{"formula": "α-cristobalite SiO2(101) with 4.9 single silanols per nm²", "case": "band of the torsion of OH bonded to Si (mixed with the bend of OH bonded to Hf; the lower in wavenumber of 2 such; one mode per cell) at the reacting site before the step O-Hf(C5H5)(OH)2* + H2O → O-Hf(OH)3* + CpH (earlier: HfCp(NMe2)3 binds at O-H and loses NMe2 as HNMe2, then H2O replaces the grafted group's NMe2 with OH, releasing HNMe2 (twice)), 1.6 nm² cell", "xc": "r²SCAN+rVV10", "remark": "such values missed their lab check in r2SCAN+rVV10; less sure, as it couples to atoms that were held", "harmonic wavenumber [cm-1]": 750, "harmonic wavenumber with D in place of H [cm-1]": 528}